Simulation summary

With GGA-PBEsol, we obtain for the band of the Si-O stretch of OH bonded to Si (mixed with the motion of the slab's own bonds; 4 modes per cell) at the reacting site before the step O-H* + SiMe3(NMe2) → O-SiMe2(NMe2)* + CH4 on amorphous SiO2 with 4.1 OH/nm² (1.5 nm² supercell) (remark: one small patch, and a learned potential made the glass) an average interatomic distance in the bonds that stretch of 1.630 Å.